[ωB97M-V//ωB97X-D3(BJ)] gaseous FeH(CO)4⁻, anion of: tetracarbonylhydridoiron: spin multiplicity of the lowest electronic state = 1
[ωB97M-V//ωB97X-D3(BJ)] gaseous SCl3⁻, anion of: sulfur trichloride: spin multiplicity of the lowest electronic state = 1
[ωB97M-V//ωB97X-D3(BJ)] gaseous RuS3, name: ruthenium trisulfide: spin multiplicity of the lowest electronic state = 1
[ωB97M-V//ωB97X-D3(BJ)] gaseous Ru(cyclo[C(CHCH3)CHCHCHCH])(EtCp): spin multiplicity M of the ground electronic state = 2
[ωB97M-V//ωB97X-D3(BJ)] gaseous RhI4⁻, anion of: rhodium tetraiodide (remark: a ground state's spin is unsure): spin multiplicity of the lowest electronic state = 1
[ωB97M-V//ωB97X-D3(BJ)] gaseous AsOCl, name: chlorooxoarsenic: spin multiplicity of the lowest electronic state = 1
[ωB97M-V//ωB97X-D3(BJ)] gaseous Rh(CO)(PF3)⁻, anion of: carbonyl(trifluorophosphine)rhodium: spin multiplicity of the lowest electronic state = 1
[ωB97M-V//PBE0-D3(BJ)] gaseous [CuEt]2: ground-state spin multiplicity, M = 2S + 1 = 1